First-principles data

Ca<sub>2</sub>VO<sub>3</sub> (P-3m1, trigonal) by derived from displacements and Berry phases for the dielectric response (r2SCAN) → ω<sub>min</sub> of the polar optical modes 178 cm⁻¹
TlReO4 (I41/a) by an optimally tuned hybrid (PBE-based, with a spin-orbit correction) → calculated difference between the minimum direct gap and the fundamental gap with the optimally tuned hybrid functional 0.06 eV
BeFe<sub>2</sub>O<sub>4</sub> (Pnma, orthorhombic) by r2SCAN+U → bulk modulus 205 GPa
LaRhS3 (Pnma) by r2SCAN+rVV10 → V/N 19.3 Å³ per atom
CuHg<sub>2</sub>InS<sub>4</sub> (I-4, tetragonal), temperature: 300, mass of: In, mass: 27.0 by Boltzmann equation in the hybrid HSE06, with In's mass set to 27 → relative coherence contribution to the lattice thermal conductivity at 300 K (BTE, HSE06, mass of one element modified) 7.86 %, four-phonon scattering fraction for heat-carrying phonons at 300 K (BTE, HSE06, one element's mass changed) 33.5 %, median mean free path for heat conduction at 300 K from the phonon Boltzmann equation with HSE06 and a modified mass for one element 97.6 nm, κ<sub>L</sub> along a at 300 K (HSE06 BTE, one element's mass changed) 1.41 W/m·K, lattice thermal conductivity along the b axis at 300 K from the Boltzmann transport equation in HSE06 with the atomic mass of one element changed 1.41 W/m·K, HSE06 phonon thermal conductivity in the c direction at 300 K from the Boltzmann transport equation with the mass of one atomic species changed 1.29 W/m·K
GaAl3P4 (P-43m) by hybrid DFT (HSE06) → formation energy per atom -0.68 eV atom⁻¹
Sc<sub>4</sub>P<sub>3</sub>S (Cmmm, orthorhombic) by r2SCAN+rVV10 → median-to-maximum ratio of the plasma frequencies along the three principal axes 1, planar-surface α<sub>s</sub> 60 %, daylight transmittance at a film thickness of 10 nm 41 %, quasi-static Q<sub>LSPR</sub> (−ε<sub>1</sub>/ε<sub>2</sub>) at 1550 nm 3.28, R at 1550 nm 86 %, reflectance contrast between polarisations at 1550 nm 1 points
CsAs<sub>2</sub>Te<sub>4</sub> (P1, triclinic), (1 0 2) surface by r2SCAN+rVV10 → E<sub>surf</sub> 0.24 J/m2